Q: What does r²SCAN+SOC give for a neutral As-on-Ti antisite defect in ZrTiAs2Te2 (Imm2) (supercell size: 30 atoms)?
A: The DOS within ~0.4 eV of EF is 0.308 states/eV per atom.

Q: What does DFT-HSE06 give for α-ThCl4(101) surface (thickness t = 11.5 Å)?
A: The theoretical electronic band gap is 5.57 eV.

Task: estimate the DFT-HSE06 result for Zr2V3W (R-3m).
Answer: elastic modulus C33 286.7 GPa, elastic modulus C44 17.93 GPa and Poisson's ratio (Voigt–Reuss–Hill average) 0.412

Task: estimate the DFT-HSE06 result for Hf2Mo2C3(001) surface (C2/m) (thickness t = 10.4 Å).
Answer: theoretical electronic band gap 0.00 eV